DFT results

When LiNbO3-type zinc metastannate (0001) (space group R3c) is calculated with r2SCAN (remark: may be polar), the surface energy per unit area is 1.56 J/m². When Sc4ZnAl3 (12-38) (space group R-3m) is calculated with r2SCAN, the surface energy per unit area is 1.51 J/m². When AgMgInSe3 (001) (space group Cm) is calculated with r²SCAN+rVV10, the surface energy per unit area is 0.55 J/m². When the (001) facet of gugiaite (Ca2BeSi2O7) is calculated with r2SCAN, the surface energy per unit area is 1.34 J/m². When the (13-41) facet of Sc(OH)3 (scandium(III) hydroxide) (space group R-3) is calculated with r2SCAN, the surface energy per unit area is 1.01 J/m². When MAX-phase Mo2GaC (10-10) is calculated with r2SCAN, the surface energy per unit area is 1.69 J/m². When Li6Sr5 (081) (space group Cmmm) is calculated with PBEsol, the surface energy per unit area is 0.41 J/m². We ran r²SCAN+rVV10 on Na2Bi4O7 (100) (space group C2/c) and found that its surface energy per unit area is 0.41 J/m². When the (21-31) facet of Sr3Ga3TaSi2O14 (STGS) (space group P321) is calculated with r2SCAN, the surface energy per unit area is 1.33 J/m². When BaY6Mg2O12 (10-10) (space group P-6) is calculated with r2SCAN, the surface energy per unit area is 0.97 J/m². We ran r2SCAN on Ta2GaC MAX phase (10-10) (space group P63/mmc) and found that its surface energy per unit area is 2.06 J/m². When ZnMnSi2O6 (110) (space group C2/c) is calculated with r²SCAN+U, the surface energy per unit area is 0.90 J/m². We ran PBEsol on Sc5Ge4 (101) (space group Pnma) and found that its surface energy per unit area is 1.37 J/m². We ran r2SCAN on the (13-1) surface of LaMoO4 (space group C2/c) and found that its surface energy per unit area is 0.85 J/m². When the (100) facet of CdPo (cadmium polonide) (space group F-43m) is calculated with r²SCAN+rVV10, the surface energy per unit area is 0.34 J/m². When ZrGe4O10 (100) (space group P-1) is calculated with r2SCAN, the surface energy per unit area is 1.17 J/m². When Sr2MgGe2O7 (102) (space group P-421m) is calculated with r2SCAN, the surface energy per unit area is 1.07 J/m². When the (121) surface of Ag2InGaSe4 (space group I-4) is calculated with r2SCAN, the surface energy per unit area is 0.45 J/m². We ran r2SCAN on CaSnN2 (110) (space group Pna21) and found that its surface energy per unit area is 1.33 J/m². We ran r2SCAN on LaGaTe2 (0001) (space group R-3m) (remark: may be polar) and found that its surface energy per unit area is 0.54 J/m². When Zr3Zn2O (100) (space group P4132) is calculated with r2SCAN, the surface energy per unit area is 1.75 J/m². We ran r2SCAN on the (11-20) surface of Mg3Ir2In2 (space group R-3m) and found that its surface energy per unit area is 1.19 J/m². When Y2Mo3Si4 (100) (space group P21/c) is calculated with r2SCAN, the surface energy per unit area is 1.62 J/m². We ran r²SCAN+rVV10 on the (001) surface of PbYCuS3 (space group Pnma) and found that its surface energy per unit area is 0.46 J/m².